DFT results

When neutral V_{Al} (next to 2 Al, 2 Cu, 4 Pt and 2 Ti) in TiPt2CuAl2 (P2/m, #10) (calculated in a cell of 36 atoms) is calculated with HSE, the near-Fermi-level density of states (DOS, window half-width ≈ 0.4 eV) is 0.378 states/eV per atom.